crystal & system & method & remark & energy of the substitutional Mo above the most stable state of Mo there [eV] & energy of the pair of substitutional Mo and a vacancy on Ir sites above the most stable state of Mo there [eV] \\
\hline
diffusion of Mo along the Ir(111)–α-quartz SiO$_{2}$(0001) coincidence boundary, SiO$_{2}$ being O-terminated & 13:4 coincidence cell, rotation angle 13.9°, SiO$_{2}$ strained by -0.4% and -0.4% & PBEsol & the same calculation in r2SCAN missed its lab check; an idealized interface & 0.00 & 0.57 \\